monoclinic Zn2GeSiN4 [Pc] was studied in PBEsol, where its compression modulus equals 194 GPa.
Within PET-MAD-S 1.6 (machine-learned potential), Mo2P2O [R-3m] is found to have a lowest zone-centre optic mode frequency (negative when imaginary) of 81.18 cm-1.
Within r²SCAN+D3(BJ), a nanosheet of monoclinic BiSbTe3 [P2/m] (layer count 1) is found to have a VBM depth below vacuum of 5.30 eV.
thortveitite-type In2Si2O7(110) (10.5 Å thick film) was studied in PBE, where its theoretical bandgap equals 2.08 eV.
CuPt-ordered In2SbAs [R3m] was studied in PBE, where its heat of formation equals -0.16 eV/atom.
Within WC, Sn substituting for As (site 1 of 2) in rhombohedral Al5P3As2 [R3m] (site fraction 1/6) (remark: doubtful: the moment doesn't fit the electron count, so bands are partly filled on this k-mesh) is found to have a net μ_spin per cell of 0.543 Bohr magnetons and a maximum spin magnetic moment on a single atom of 0.077 Bohr magnetons.
A nanosheet of monoclinic BiScSb2Te6 [Pm] (layer count 1) was studied in PBE+D3(BJ), where its average electron effective mass equals 0.26 m0.
The (001) surface of CdSnO3 [Pnma] (11.1 Å film) was studied in r²SCAN+D3(BJ) (remark: doubtful: it includes the strain energy of another functional's geometry), where its surface energy per unit area equals 1.63 J/m^2.
The (100) surface of InGaAlAs3 [Imm2] (8.2 Å film) was studied in HSE06@PBE, where its VBM depth below vacuum equals 5.35 eV.
Within PBE, a nanosheet of monoclinic MoTaS4 [Pm] (layer count 1) (remark: doubtful: it includes the strain energy of another functional's geometry) is found to have a heat of formation of -0.97 eV/atom.
orthorhombic ZnCdTe2(100) [Pmn2_1] (9.0 Å thick film) was studied in r2SCAN, where its CBM depth below vacuum equals 3.38 eV.
Within LAK, rock-salt SrO(001) [Fm-3m] (10.4 Å thick film) (remark: doubtful: it includes the strain energy of another functional's geometry) is found to have a surface energy per unit area of 0.64 J/m^2.